DFT results

At the SevenNet-l3i5 (machine-learned potential) level, IrCsSe2 [No. 164] (remark: without LO-TO splitting) shows an ω_max(Γ) of 185 cm⁻¹.
At the GGA-PBEsol level, SnCdK2S4 [No. 82] (at p = 1 GPa) (remark: without LO-TO splitting) shows an ω_max(Γ) of 355 cm⁻¹.
At the GGA-PBEsol level, weberite-type TaLa3O7 (-3% [010] uniaxial strain) (remark: without LO-TO splitting) shows an ω_max(Γ) of 833 cm⁻¹.
At the PET-OMat-S (machine-learned potential) level, Co2TaB4 [No. 71] (remark: without LO-TO splitting) shows an ω_max(Γ) of 796 cm⁻¹.
At the HSE06 level, PbCa2SrTeSe3 [No. 6] (remark: without LO-TO splitting) shows an ω_max(Γ) of 219 cm⁻¹.
According to HSE06, NiPd5 [No. 123] (remark: doubtful; without LO-TO splitting) has an ω_max(Γ) of 232 cm⁻¹.
At the GGA-PBEsol level, Ti3VC2N2 [R-3m] (remark: without LO-TO splitting) shows an ω_max(Γ) of 718 cm⁻¹.
According to r²SCAN, ordered Cd0.6Zn0.4Se0.4Te0.6 [No. 160] (-0.75% (0001) biaxial strain) (remark: without LO-TO splitting) has an ω_max(Γ) of 218 cm⁻¹.
At the rVV10 level, NbWSSe3 [P3m1] (at 2 GPa) (remark: without LO-TO splitting) shows an ω_max(Γ) of 384 cm⁻¹.
According to HSE06, ZnAg2Cl4 [No. 121] (remark: without LO-TO splitting) has an ω_max(Γ) of 276 cm⁻¹.
According to PET-OMat-S (machine-learned potential), TaPd2Al [P4/mmm] (+1% biaxial strain in the (001) plane) (remark: without LO-TO splitting) has an ω_max(Γ) of 282 cm⁻¹.
According to PET-OMAD-S (machine-learned potential), CuNi2PdSc4 [No. 166] (remark: without LO-TO splitting) has an ω_max(Γ) of 257 cm⁻¹.
According to GGA-PBEsol, ordered Mg0.2Zn0.8Te0.4Se0.6 [No. 8] (remark: without LO-TO splitting) has an ω_max(Γ) of 295 cm⁻¹.
At the PET-OMAD-S (machine-learned potential) level, NbV4C4 [No. 87] (remark: without LO-TO splitting) shows an ω_max(Γ) of 712 cm⁻¹.
At the HSE06 level, PdNb5 [No. 65] (+1% (010) biaxial strain) (remark: without LO-TO splitting) shows an ω_max(Γ) of 231 cm⁻¹.
According to PET-OMat-S (machine-learned potential), CoFeSrSi2 [No. 119] (ε_biax = +2.25% in the (001) plane, all other strains zero) (remark: without LO-TO splitting) has an ω_max(Γ) of 380 cm⁻¹.